Al(N(CH3)2)(C2H5) adsorbed on Al/Sc-terminated Al3Sc(111)
functional: rev-vdW-DF2
C–N bond length in the adsorbate: 1.48 Å

CH3CN adsorbed on Si-terminated CoSi2(111)
functional: rev-vdW-DF2
C–N bond length in the adsorbate: 1.31 Å

SiCl3N(CH3)2 adsorbed on Si-terminated C54-TiSi2(111)
functional: rev-vdW-DF2
C–N bond length in the adsorbate: 1.47 Å
N–Si bond length in the adsorbate: 1.73 Å
d$_{max}$(Si-Cl) within the adsorbate: 2.06 Å

Al(N(CH$_{3}$)$_{2}$)(C$_{2}$H$_{5}$) on the Al-terminated Al$_{3}$Ti(110) surface
functional: rev-vdW-DF2
C–N bond length in the adsorbate: 1.48 Å

Mo(CH$_{3}$C(CH$_{2}$)(CH$_{3}$)N)(ads) on Mo(111)
functional: rev-vdW-DF2
C–N bond length in the adsorbate: 1.49 Å